{"formula": "cubic CdLi2Ge", "sg": "Fm-3m, no. 225", "xc": "r²SCAN", "density [g/cm³]": 5.08, "energy above competing phases [meV/atom]": 77, "cohesive energy [eV/atom]": 2.28, "states at Fermi level [per eV per atom]": 0.32}